Calculated properties

In4Ga3AlN8 (Pm) (+1% biaxial strain in the (001) plane) was studied in PBE, where its lattice constant a equals 8.087 Å, its lattice constant b equals 3.403 Å, its lattice constant c equals 8.035 Å, its density equals 6.076 g/cm³, its mean distance to the nearest neighbour equals 2.025 Å and its shortest distance from Al to its first shell of neighbours equals 1.895 Å.
B2 FeRh (Pm-3m) was studied in MACE-MPA-0 (machine-learned potential), where its longitudinal speed of sound in a polycrystal equals 5.377 km/s, its transverse speed of sound in a polycrystal equals 2.492 km/s and its elastic Debye temperature equals 349.1 K.
Within PBE, Fe6NiPt (P4/mmm) is found to have a density of states within about 0.2 eV of the Fermi level of 0.973 states/eV per atom, a spin polarisation near the Fermi level of -52.71 % and a largest spin moment on one atom of 2.700 μB.
Within PBEsol, Ga3InN6Sc2 (Pm) is found to have a volume of 11 Å³ per atom.
AlB5N6 (P-62m) (uniaxial [1-100] strain of +3%) was studied in GFN1-xTB (tight binding), where its calculated smallest direct gap equals 2.186 eV.
Within WC, MnNi2 (P-3m1) is found to have a density of states within about 0.2 eV of the Fermi level of 1.629 states/eV per atom and a mean Fermi velocity of 2.656 10⁵ m/s.
Within r2SCAN, Ti4C3 (R-3m) is found to have a calculated band gap of 0.0 eV.
Within AM05, Al3As2Sb (I-4m2) (remark: doubtful) is found to have a mean electronic relative permittivity of 10.55 and a long-wavelength refractive index (mean over directions) of 3.248.